Calculated properties

Q: What does DD-PBE0 on HSE06 geometries give for In_Hf-Y_Hf in monoclinic hafnium dioxide (defect charge -1, electron spin 1/2, point symmetry ~C1) (remark: this charge is never the stable one)?
A: The sum of Hf atomic spin populations is -0.03 electrons, the sum of In atomic spin populations is 0.00 electrons, the sum of O atomic spin populations is 1.03 electrons and the sum of Y atomic spin populations is 0.00 electrons.

Task: estimate the DFT-HSE06 result for an N vacancy plus Cl close to the interface between SiO2 and the (1-100) face of GaN (0.5 Å from interface 1 on the GaN side) (remark: one site in one model; the defect moves or rebonds away from this site; includes a wider rearrangement of the stack; not checked against measurements).
Answer: Cl binding energy Eb (free-atom reference, EF at the GaN VBM, positive = bound) 1.21 eV and Cl removal energy referenced to the free atom at EF = (Ec + Ev)/2 of GaN (positive if bound) 2.82 eV

Q: What does transition-state theory on r2SCAN+rVV10 give for the reaction SiH3* → SiH2* + H* (decomposition of an adsorbed fragment; the group's H moves to a surface Si atom that is two bonds from its site) at the two atoms of one dimer (Si-SiH3 and Si-H) on otherwise clean Si(001)-2×1 at ε∥ = +3.0% (slab model with a 2.51 nm² lateral cell) (remark: this method missed its lab check on barriers; a bare dimer is flat rather than buckled in some state; a spin crossing wasn't calculated; on this stretched face a flat dimer may be lower)?
A: The log10 kIS→TS (k in s⁻¹, IS = start of the path) at 400 °C is 6.3, the log10 kIS→TS (k in s⁻¹, IS = start of the path) at 600 °C is 7.6, the log10 kIS→TS (k in s⁻¹, IS = start of the path) at 800 °C is 8.5 and the log10 kIS→TS (k in s⁻¹, IS = start of the path) at 1000 °C is 9.1.

Q: What does LAK on r2SCAN geometries give for a Zn atom (bonded to 4 O; 3.12 Å from the defect) at interstitial H (charge -1; as a hydroxyl; nearest metals Ga at 2.4 Å, Zn at 2.5 Å, Zn at 2.5 Å, Ga at 2.8 Å and Ga at 3.0 Å) in amorphous gallium zinc oxide with an atomic Ga:Zn ratio of 1:1 (remark: such values missed their lab check; a learned potential made the glass; metals trap two of the electrons)?
A: The ⁶⁷Zn quadrupole coupling constant (C_Q) is 26.7 MHz.

Task: estimate the harmonic transition-state theory on optB88-vdW//rev-vdW-DF2 result for the reaction Ni(CH2CHCH2)(Cp)* → Ni(CH2CCH2)(Cp)* + H* on Si-terminated NiSi2(111) precovered with 5.2 I per nm² (1.15 nm² cell) (remark: the same calculation in rev-vdW-DF2 missed its lab check on clean surfaces' barriers; any barrier to entering the layer is left out; may be too fast, as any rise to the separated fragments isn't counted).
Answer: common logarithm of the reaction probability per surface collision from the gas phase at 300 °C, layer blocking not included -3.6

Q: What does r2SCAN ΔSCF on HSE06 geometries give for an O atom (bonded to 1 H at 1.05 Å, 1 Ga at 1.87 Å and 1 In at 2.14 Å; bonded to the added H; 5.9 Å into the amorphous In3GaZn2O8 from the interface) at interstitial H (charge +1; 6.2 Å into the amorphous In3GaZn2O8 from the interface) in a stack of amorphous HfO2 on an amorphous In3GaZn2O8 substrate (remark: atoms' shifts narrowly missed their lab check; one small model of the interface)?
A: The O 1s core-level shift (CLS) referenced to the same atom in the defect-free cell is 1.27 eV.

Task: estimate the DFT-PBEsol result for the band of the Si-O stretch of OH bonded to Si (mixed with the motion of the slab's own bonds; the lower in wavenumber of 2 such; one mode per cell) at the reacting site after the step O-Ru(C5H5)* + H2O → O-Ru(OH)* + CpH (earlier: RuCp2 binds at O-H and loses Cp as CpH) on α-cristobalite SiO2(101) slab bearing 4.9 single silanols (≡Si-OH) per square nanometer of surface (computational cell 1.6 nm² in area) (remark: the product may have lower forms).
Answer: average length of the stretching bonds 1.640 Å

Q: What does DFT-r2SCAN give for Ir Σ5 (001) twist GB (fcc) with Ge (areal solute density 1/0.74 nm⁻²) (remark: not checked against measurements)?
A: The free-surface segregation energy, ΔE_seg^FS, relative to substitutional solute in bulk Ir, with the solute where cleavage leaves it (negative = segregation favored) is -2.08 eV.

Q: What does DFT-HSE06 give for Sn_Ba in rhombohedral barium titanium oxide in #160 (remark: a further charge may be stable)?
A: The highest thermodynamically stable charge state is 2 e and the lowest stable net charge is 0.00 e.

Q: What does DFT-r2SCAN give for Al segregated to a substitutional site at the Σ5 (210)[001] STGB in fcc Cu (boundary area 0.14 nm² per aluminum atom, laterally clamped tension normal to the boundary at 0 K, bicrystal with 30 sites, least width 3.6 Å, boundary spacing 12 Å, clean bicrystal length as gauge length, tension counted positive)?
A: The normal stress at 18% strain is 18.9 GPa, the normal stress at 21% strain is 19.4 GPa and the normal stress at 22.5% strain is 19.5 GPa.

Q: What does HISS give for oxygen-vacancy–hydrogen complex near the interface of an amorphous HfO2 film on amorphous SiO2 (5.5 Å into the a-SiO2 from interface 1) (remark: one site in one model; the passivant doesn't stay bonded at the defect; the same calculation in HSE06 missed its lab check)?
A: The trap energy ET − EV for the +3/+1 transition, with respect to the a-HfO2 valence band is 1.15 eV.

Task: estimate the binary-encounter-Bethe (BEB) theory on G0W0 levels//ωB97X-D3(BJ) result for gaseous Ga(C5Me5) (name: (pentamethylcyclopentadienyl)gallium) (remark: not checked against measurements).
Answer: electron-impact TICS at 8 eV 0.0512 Å², electron-impact TICS at 10 eV 1.38 Å², electron-impact TICS at 12 eV 2.77 Å², electron-impact TICS at 15 eV 5.88 Å², electron-impact TICS at 20 eV 12.7 Å² and electron-impact TICS at 30 eV 22.1 Å²

Q: What does r2SCAN ΔSCF on r2SCAN+rVV10 geometries give for a surface Ta atom (bonded to 5 N, and to F of the adsorbate; 0.5 Å below the adsorbate-free surface's top heavy atom) beside reacted CF (split into C (on N and Ta) and F (on Ta)) on distorted form of the adsorbate-free c-TaN(100) surface (0.65 nm⁻² coverage) (remark: its lab check passed, but had no case like this; the thin slab distorts; the surface is metastable, as it has a lower form; the slab is probably too thin, so it may be 0.4 eV off; its calibration, in a metal, may not carry over; other products may be lower)?
A: The Ta 4f7/2 BE (vs. EF, one-point calibration to experiment) is 24.39 eV.

Q: What does LDA on r2SCAN+rVV10 geometries give for V_Al at a (21-30) 180° domain wall in wurtzite AlN (IDB*, kink density 1 per 2.5 cells, wall displacement via kink migration, charge -3, wall coverage one defect per 123 Å²) (remark: not checked against measurements; uncorrected for its images' field, which can attract the wall)?
A: The Ea for domain-wall motion past the defect (overall, easy direction) is 2.242 eV and the overall DW propagation barrier across the defect site (harder direction) is 2.284 eV.

Q: What does DFT-r2SCAN give for He_i in TiAl3 (titanium trialuminide) in #139 (He at its preferred site, with 1 Ti and 4 Al in its coordination shell)?
A: The He Bader charge is -0.24 e and the helium atomic volume V from Bader partitioning is 4.7 Å³.

Q: What does HISS give for a Ga dangling bond (backed by three N) with added CH3 near the interface of Si3N4 on the polar faces of GaN (0.6 Å into the GaN from interface 1, the Ga face, (0001), of GaN against Si3N4) (remark: one site in one model; shallow levels aren't counted; a lower structure may be missing; the carrier is trapped on other atoms nearby; its depth differs with its charge)?
A: The equilibrium trap charge state with the Fermi level at Ev of GaN is 1 e and the stable defect charge state at EF = EC of GaN is 0.00 e.

Task: estimate the ωB97M-V//ωB97X-D3(BJ) result for gaseous Al(Me-amd)2 (name: bis(N,N'-dimethylacetamidinato)aluminium) (remark: not checked against measurements).
Answer: adiabatic ionization energy (AIE) 3.43 eV

Task: estimate the r2SCAN ΔSCF on r2SCAN+rVV10 geometries result for a C atom (bonded to 3 H and N; one of 4 alike) of intact adsorbed Hf(NEtMe)4 on (-111)-oriented monoclinic ZrO2 after surface hydroxylation (4.5 × 10¹⁴ OH/cm² in bridging sites) (0.75 nm⁻² coverage) (remark: its lab check passed, but had no case like this; at best metastable, as a reacted form is lower; a bond of the surface opens).
Answer: binding energy Eb of the carbon 1s level with respect to the vacuum level of the surface without adsorbates (calibrated to one measured line) 289.58 eV

Q: What does HSE06 on r2SCAN geometries give for a Zn atom (bonded to 4 O; 2.75 Å from the defect) at interstitial H (charge -1; as a hydroxyl; nearest metals Zn at 2.4 Å, Zn at 2.4 Å, In at 2.6 Å, In at 2.7 Å and Zn at 2.7 Å) in amorphous In-Zn oxide (In:Zn = 1:2) (remark: such values missed their lab check; a learned potential made the glass; it may ionize in a larger cell; metals trap two of the electrons, and in HSE06 such forms are almost never as stable as charge +1; includes a lasting rearrangement of the glass)?
A: The ⁶⁷Zn quadrupole coupling constant (C_Q) is -21.9 MHz.

Q: What does RPBE on r2SCAN geometries give for vacancy-assisted Li migration in Ti2AlN in #194 (substitutional on the Al site, paired with V_Al) (remark: not checked against measurements)?
A: The vacancy–solute binding energy, positive for attraction is -0.07 eV.

Q: What does r2SCAN+rVV10//rev-vdW-DF2 give for cleavage of Si3H8* into SiH3SiHSiH3* + H* on a tetragonal WSi2(112) slab terminated by Si and pre-covered by 4.0 N(CH3)2 per nm² (slab area 1.24 × 10⁻¹⁴ cm² per cell) (remark: the same calculation in rev-vdW-DF2 missed its lab check on clean surfaces' barriers; it binds differently on the clean surface)?
A: The transition-state destabilization relative to the clean surface, both energies referenced to the gas (positive = less stable) is 0.85 eV.

Task: estimate the DFT-r2SCAN result for a vacancy of Sb next to interstitial H in zinc-blende GaSb in F-43m (charge 0) (remark: such values missed their lab check, which had only other elements; one k-point can split like atoms by about 0.3 eV).
Answer: initial-state shift in Ga 2p core-electron binding energy (ΔCEBE) from its perfect-crystal value, for a single atom 2.1 Å from the defect center -0.65 eV, mean initial-state Ga 2p binding energy shift of 2 atoms at 2.4 Å from the defect centre, relative to the pristine crystal 0.33 eV, initial-state shift in Ga 2p core-electron binding energy (ΔCEBE) from its perfect-crystal value, for a single atom 3.3 Å from the defect center 0.61 eV, mean initial-state Sb 3d binding energy shift of 3 atoms at 3.9 Å from the defect centre, relative to the pristine crystal -0.11 eV, mean initial-state Sb 3d binding energy shift of 2 atoms at 4.0 Å from the defect centre, relative to the pristine crystal 0.00 eV and Sb 3d BE(defective) − BE(pristine), initial state only, 2-atom mean for the lower-valued of 2 kinds of site at 4.4 Å from the defect centre -0.09 eV

Task: estimate the optB88-vdW//rev-vdW-DF2 result for the surface reaction Ni(CH3C(O)CHC(CH2)O)(ads) → Ni(ads) + CH3C(O)CHC(CH2)O(ads) on NiAl(100) (Al termination) (remark: the same calculation in rev-vdW-DF2 missed its lab check).
Answer: activation barrier relative to the adsorbed reactant 0.85 eV

Task: estimate the r2SCAN+rVV10 result for the reaction Si-O + HF → Si-F + H-O of one molecule with one Si-O bond in Y2Si2O7 in the amorphous state (single site chosen for a low-energy product: bond length 1.65 Å, Si under attack bound to 4 O, departing O bound to 1 Si and 2 Y with angles of 92° and 122° to that bond) (remark: a learned potential made the glass).
Answer: computed HOMO–LUMO gap at Γ of the initial molecule-free cell 4.62 eV

Task: estimate the rev-vdW-DF2 result for the band of the bend of OH bonded to two Al (the 2nd highest in wavenumber of 7 such; 2 modes per cell) at the reacting site before the step O-H* + (O)2MoF4* → (O)3MoF3* + HF (earlier: MoF6 binds at O-H and loses F as HF, then the grafted group loses F as HF to another O-H) on hydroxylated α-Al2O3(0001), with 15.3 bridging OH per nm² (1.4 nm² cell) (remark: not checked against measurements).
Answer: out-of-plane IR intensity per cell 7.1 km/mol

Task: estimate the r2SCAN+rVV10 result for wurtzite GaN with Zn on 8.33% of the cation sites and Ti on 8.33% of the cation sites ((0001) film at 0% biaxial strain, one quasi-random Ga40Zn4Ti4N48 cell, lowest unconstrained path found for polarization reversal in 48 formula units) (remark: not checked against measurements).
Answer: polarisation switching barrier 105.8 meV per formula unit

Task: estimate the result of a mean-field microkinetic model on RPBE//rev-vdW-DF2 (worse than guessing on published processes) for thermal ALD of CuAl2 on Al/Cu-terminated θ-CuAl2(101) from Cu(P(CH3)3)(acac), then Al(CH3)3 (doses: 10 Pa for 2 s then 100 Pa for 10 s, with 5 s purges, acac: acetylacetonate) (remark: this model missed its lab check; growth from the precursor alone may be false; the precursor already loosens a ligand as it lands; the model has no sink for the precursor's carbon, so any that stays limits growth; saturation is unsure, as dense layers rebuild the surface; no growth of CuAl2, with solid C favoured; that may be false, as this functional puts deposition too far uphill).
Answer: net GPC (Al, 100 °C) 0.00 atoms/nm², net GPC (Cu, 100 °C) 0.013 atoms/nm², net GPC (Al, 200 °C) 0.00 atoms/nm² and net GPC (Cu, 200 °C) 0.00 atoms/nm²

Task: estimate the LDA on r2SCAN+rVV10 geometries result for the 6-cation-layer free-standing (0001) slab of hexagonal wurtzite GaN (P63mc) (1 H⁺ on the negative surface balanced by as many NH2⁻ on the positive surface, adsorbed in a 35 Å² (2×2) cell) (remark: not checked against measurements; unsure, as the film's gap is nearly or fully closed in r2SCAN+rVV10; without spin, though a triplet is lower in r2SCAN+rVV10; includes the effect of the field from its faces' net charge; it may have no barrier to the lower form; only metastable).
Answer: slab energy in excess of the bulk crystal and free NH3 at 0 K, divided by the total area of both surfaces 2.106 J/m², excess energy over bulk wurtzite (space group P63mc) and isolated NH3 at 0 K 384.8 meV per cation and NH3 adsorption energy per pair of charges placed on the faces, relative to the clean slab (negative if exothermic) -4.898 eV

Q: What does transition-state theory on r2SCAN+rVV10 give for the etch step (*Ge)3GeBr + H2O(g) → (*Ge)3Ge(OH) + HBr(g) (H2O replacing Br) on Ge(111), with one Br on each top Ge atom (1.25 nm² cell) (remark: this method missed its lab check on barriers)?
A: The base-10 logarithm of the forward rate per unoccupied site in s⁻¹, from the gas at 1 Torr, 25 °C is -17.3, the base-10 logarithm of the forward rate per unoccupied site in s⁻¹, from the gas at 1 Torr, 250 °C is -9.4, the base-10 logarithm of the forward rate per unoccupied site in s⁻¹, from the gas at 1 Torr, 600 °C is -5.1 and the log10 k_ads→TS (s⁻¹) at 25 °C, adsorbed state as reactant is -10.7.

Task: estimate the optB86b-vdW on r2SCAN geometries result for Fe_Ir in IrO2 (iridium dioxide) in #136.
Answer: atomic magnetic moment of iron 1.05 μB

Q: What does r2SCAN+rVV10//rev-vdW-DF2 give for an adlayer of CH3 on the Al-terminated (110) facet of ZrAl3 in the D0₂₃ structure (slab area 1.47 × 10⁻¹⁴ cm² per cell) (remark: not checked against measurements; the surface itself rearranges; at best metastable in rev-vdW-DF2)?
A: The integral adsorption energy per adsorbate at 10.9 nm⁻² (negative if bound) is -1.67 eV.

Q: What does DFT-r2SCAN give for an O atom (bonded to 3 In and 1 Zn; 2.86 Å from the defect) at an O vacancy holding one H (charge +1; as H on metal; the missing O was bonded to 2 In, 1 Ga and 1 Zn; nearest metals In at 2.0 Å, In at 2.1 Å, Ga at 2.7 Å, Zn at 2.9 Å and Zn at 3.0 Å) in amorphous In-Ga-Zn-O (In:Ga:Zn = 3:2:1) (remark: not checked against measurements; a learned potential made the glass; without the cell's charged background, about 0.2 eV higher per unit of positive charge; with the core hole its sign may differ)?
A: The initial-state ΔBE(O 1s) vs. the O mean in the defect-free film is -0.18 eV and the initial-state chemical shift of the O 1s XPS binding energy from the same atom's defect-free value is -0.28 eV.